Simulation summary

tetragonal polymorph of Hf₀.₅Zr₀.₅O₂ (P42/nmc) with tellurium replacing 12.5% of the host cations, zero external stress, random alloy modelled by one Hf₁₄Zr₁₄Te₄O₆₄ SQS; r²SCAN+rVV10 (remark: the tetragonal cell is distorted, and is tetragonal only on average; the cell is held, and may deform if free); effective frequency of the polar phonons 195 cm-1
tetragonal polymorph of HfO₂ (P42/nmc) with 3.12% of its cation sites taken by Gd and 3.12% by Ta, zero external stress, random alloy modelled by one Hf₃₀GdTaO₆₄ SQS; r²SCAN+rVV10 (remark: the cell is held, and may deform if free; the atoms moved further after the cell was relaxed, which leaves some stress); effective frequency of the polar phonons 171 cm-1
Fe-doped wurtzite GaN with Fe on 25% of cation sites, zero external stress, random alloy modelled by one Ga₃₆Fe₁₂N₄₈ SQS; r²SCAN+rVV10 (remark: the gap is narrow, which makes responses unsure; an electronic state is unsure); effective polar phonon frequency perpendicular to c 539 cm-1; effective frequency of polar phonons polarized along c 511 cm-1
Pb-doped tetragonal (P42/nmc) Hf₀.₅Zr₀.₅O₂ with Pb on 3.12% of cation sites and compensating vacancies on 1.56% of O sites, zero external stress, random alloy modelled by one Zr₁₆Hf₁₅PbO₆₃ SQS; r²SCAN+rVV10 (remark: the cell is held, and may deform if free); effective frequency of the polar phonons 163 cm-1
tetragonal (P42/nmc) HfO2 with Ca on 6.25% of the cation sites and Mo on 6.25% of the cation sites, stress-free, one quasi-random Hf28Ca2Mo2O64 cell; r²SCAN+rVV10 (remark: the tetragonal cell is distorted, and is tetragonal only on average; the cell is held, and may deform if free); effective frequency of the polar phonons 247 cm-1
tetragonal (P42/nmc) Hf0.5Zr0.5O2 with La on 3.12% of the cation sites, Y on 3.12% of the cation sites and compensating vacancies on 1.56% of the O sites, stress-free, one quasi-random Hf15Zr15LaYO63 cell; r²SCAN+rVV10 (remark: the tetragonal cell is distorted, and is tetragonal only on average; the cell is held, and may deform if free); effective frequency of the polar phonons 206 cm-1
Mg-doped tetragonal (P42/nmc) HfO₂ with Mg on 3.12% of cation sites and compensating vacancies on 1.56% of O sites, zero external stress, random alloy modelled by one Hf₃₁MgO₆₃ SQS; r²SCAN+rVV10 (remark: the tetragonal cell is distorted, and is tetragonal only on average; the cell is held, and may deform if free); effective frequency of the polar phonons 155 cm-1